[HSE] (100) zircon-type gadolinium vanadate surface, 3.6-Å-thick slab: ionization energy = 8.02 eV